Computed values

clean TiN (100) facet, MoO2Cl2 adsorbed on a full inhibitor layer of pyridine (bound by pyridine → C5H4N* + ½ H2; 4.5 per nm²), less one molecule per cell,, 1.78 nm² cell; transition-state theory on r2SCAN+rVV10 (remark: not checked against measurements; the adsorbed precursor is ionized, so this holds only at about one per cell; with estimated vibrations); Arrhenius activation energy of molecular desorption (400 °C): 1.14 eV; log10 of the prefactor of molecular desorption in s⁻¹ (400 °C): 16.4; log10 of the rate constant of molecular desorption in s⁻¹ (250 °C): 5.4; log10 of the rate constant of molecular desorption in s⁻¹ (400 °C): 7.9; log10 of the rate constant of molecular desorption in s⁻¹ (550 °C): 9.4
polar orthorhombic ZrO2 whose cation sites are 3.12% Al and 3.12% Y, with 1.56% of the O sites vacant to compensate, stress-free, one quasi-random Zr30AlYO63 cell; DFT-LDA (remark: not checked against measurements); Hill bulk modulus: 213 GPa; Hill shear modulus: 99 GPa
BN (space group F-43m), H hopping between interstitial positions, path: the lowest for long-range travel, charge -1; DFT (PBEsol) (remark: not checked against measurements); migration barrier: 1.43 eV; migration volume (positive if pressure raises the barrier): 2.1 Å³; slope of the migration barrier with tensile biaxial strain in the (001) plane (minimum over orientations): -114 meV/%; slope of the migration barrier with tensile biaxial strain in the (001) plane (maximum over orientations): -1 meV/%; slope of the migration barrier with tensile strain under uniaxial stress along [110] (minimum over orientations): -197 meV/%; slope of the migration barrier with tensile strain under uniaxial stress along [110] (maximum over orientations): 82 meV/%
gas-phase reaction Cu(hfac)(PH3) → Cu(hfac) + PH3, hfac: hexafluoroacetylacetonato; r2SCAN-D4//PBE0-D3(BJ) (remark: this method missed its lab check); bond dissociation enthalpy at 298 K: 174.7 kJ/mol